{"compound": "free-standing HfO2 slab (parent phase: monoclinic P21/c, orientation: (110), cation layers: 8)", "system": "with 1 HCl taken up on each face per 38 Å² cell", "method": "PBEsol on r2SCAN+rVV10 geometries", "remark": "not checked against measurements", "γ_surf (mean of both faces, relative to the crystal and free HCl at 0 K) [J m-2]": 0.58, "relative energy (references: bulk monoclinic P21/c and free HCl, 0 K) [meV per cation]": 171.5, "average adsorption energy E_ads per HCl molecule, referenced to the clean slab (negative if favourable) [eV]": -2.245}
{"compound": "a free-standing (-111) film of 5 cation layers cut from monoclinic (P21/c) ZrO2", "system": "with 4 × (O added as a peroxide) on each face per 44 Å² cell", "method": "r2SCAN+rVV10", "remark": "not checked against measurements", "γ_surf (mean of both faces, relative to the crystal and free O2 at 0 K) [J m-2]": 2.15, "relative energy (references: bulk monoclinic P21/c and free O2, 0 K) [meV per cation]": 594.7, "ΔE per O added as peroxide (from bare film + O2, ΔE < 0 favourable) [eV]": 0.543, "absolute vacuum-level difference between the two surfaces [eV]": 0.00, "ionisation energy minus that of the adsorbate-free film (taken from the bulk valence band edge, mean of both sides) [eV]": 1.65}
{"compound": "free-standing Hf0.5Zr0.5O2 slab (parent phase: monoclinic P21/c, orientation: (011), cation layers: 3)", "system": "Hf and Zr in alternate planes, bare", "method": "r2SCAN+rVV10", "remark": "not checked against measurements", "γ_surf (mean of both faces) [J m-2]": 1.97, "total energy relative to the bulk m-phase (P21/c) [meV per cation]": 1540.9, "absolute vacuum-level difference between the two surfaces [eV]": 0.75}